Calculated properties

Formula	Theory	Remark	Thermochemical threshold energy at 0 K [eV]
the gas-phase dissociative electron attachment e⁻ + YCl2(NEtMe) → YCl(NEtMe) + Cl⁻	r2SCAN-D4//ωB97X-D3(BJ)	not checked against measurements	1.78
gas-phase negative ion formation via e⁻ + AlCl₃(NH₃) → AlCl₂(NH₃) + Cl⁻	ωB97M-V//ωB97X-D3(BJ)	not checked against measurements	1.87
gas-phase dissociative electron attachment e⁻ + GeHEt3 → GeHEt2⁻ + C2H5	B2GP-PLYP-D3(BJ)//ωB97X-D3(BJ)	not checked against measurements	1.94
the gas-phase dissociative ionization e⁻ + CrMe → Cr⁺ + CH3 + 2 e⁻	CCSD(T)//ωB97X-D3(BJ)	not checked against measurements	8.76